Computed values

When the [Ni(NH<sub>3</sub>)<sub>2</sub>(H<sub>2</sub>O)<sub>4</sub>]³⁺ complex in water (octahedral structure, 2S + 1 = 2) is calculated with ωB97M-V/SMD//B3LYP-D4 with no outer waters, the Ni charge in Knizia's intrinsic atomic orbital scheme is 1.53 e, the mean IAO charge per ammine ligand is 0.41 e, the mean net charge per inner-sphere water molecule in the intrinsic atomic orbital basis is 0.16 e, the IAO partial charge of the most positively charged hydrogen atom is 0.457 e and the Ni spin population is 0.94.